GGA-PBEsol predicts that a Ni atom occupying a Si lattice site in 4H-SiC (4H, Si(h) site, charge state -1, 3 unpaired electrons) (remark: its small supercell probably lowers the symmetry; from a small supercell, whose images affect the defect strongly) has a smallest eigenvalue of the on-site force-constant matrix of Ni of 13.3 eV/Å², a middle eigenvalue of the on-site force-constant matrix of Ni of 13.4 eV/Å² and a Ni self-force constant along the stiffest principal axis of 14.0 eV/Å².